r2SCAN+rVV10//rev-vdW-DF2 gives an adlayer of MoO2 on Mo(111) (1.2 nm² cell) (remark: not checked against measurements) an adsorption energy per adsorbate averaged over the adlayer, 8.3 per square nanometre, negative if bound of -6.57 eV, an adsorption energy per adsorbate averaged over the adlayer, 10.0 per square nanometre, negative if bound of -6.32 eV, an adsorption energy per adsorbate averaged over the adlayer, 10.8 per square nanometre, negative if bound of -6.18 eV and an adsorption energy per adsorbate averaged over the adlayer, 11.6 per square nanometre, negative if bound of -5.90 eV.
r2SCAN+rVV10//rev-vdW-DF2 gives an adlayer of C2H4 on Ir(100) (1.19 nm² cell) (remark: a forced packing, past saturation) an adsorption energy per adsorbate averaged over the adlayer, 7.6 per square nanometre, negative if bound of -1.08 eV.
optB88-vdW//rev-vdW-DF2 predicts that CO/RuAl(110), Al/Ru-terminated surface (simulation cell of 1.01 nm² in the surface plane) (remark: not checked against measurements) has an adsorption energy per adsorbate averaged over the adlayer, 11.8 per square nanometre, negative if bound of -1.71 eV and an adsorption energy per adsorbate averaged over the adlayer, 12.8 per square nanometre, negative if bound of -1.56 eV.
rev-vdW-DF2 predicts that an adlayer of tmeda on Al-terminated NiAl(100) (1.49 nm² cell, tmeda: tetramethylethylenediamine) (remark: not checked against measurements; lies above a mixture of thinner and denser layers in rev-vdW-DF2) has an adsorption energy per adsorbate averaged over the adlayer, 2.0 per square nanometre, negative if bound of -1.27 eV.
r2SCAN+rVV10//rev-vdW-DF2 predicts that NO adlayer/Al-terminated D0₂₃-ZrAl3(110) (simulation cell of 1.47 nm² in the surface plane) (remark: not checked against measurements; the surface itself rearranges; at best metastable in rev-vdW-DF2) has an adsorption energy per adsorbate averaged over the adlayer, 7.5 per square nanometre, negative if bound of -2.72 eV.
rev-vdW-DF2 gives NO/Ti5Si3(0001), Si/Ti-terminated surface (simulation cell of 1.44 nm² in the surface plane) (remark: not checked against measurements) an adsorption energy per adsorbate averaged over the adlayer, 2.1 per square nanometre, negative if bound of -4.63 eV, an adsorption energy per adsorbate averaged over the adlayer, 2.8 per square nanometre, negative if bound of -4.12 eV and an adsorption energy per adsorbate averaged over the adlayer, 3.5 per square nanometre, negative if bound of -3.83 eV.
RPBE//rev-vdW-DF2 gives an adlayer of CO on Rh(100) (1.16 nm² cell) an adsorption energy per adsorbate averaged over the adlayer, 0.9 per square nanometre, negative if bound of -1.66 eV, an adsorption energy per adsorbate averaged over the adlayer, 3.4 per square nanometre, negative if bound of -1.64 eV, an adsorption energy per adsorbate averaged over the adlayer, 5.2 per square nanometre, negative if bound of -1.62 eV, an adsorption energy per adsorbate averaged over the adlayer, 6.9 per square nanometre, negative if bound of -1.59 eV, an adsorption energy per adsorbate averaged over the adlayer, 8.6 per square nanometre, negative if bound of -1.50 eV and an adsorption energy per adsorbate averaged over the adlayer, 10.3 per square nanometre, negative if bound of -1.44 eV.